compound, symmetry, case, method, density of electronic states g(E) within roughly 0.4 eV on either side of the Fermi level [states/eV per atom], strain energy [meV atom⁻¹], mean in-plane normal stress in the tension-positive convention [GPa]
trigonal Pt4 S7 Se3 Zr1, P3m1, "+1.6% biaxial strain in the (0001) plane, other dimensions held", rev-vdW-DF2, 0.163, 6.612, 3.389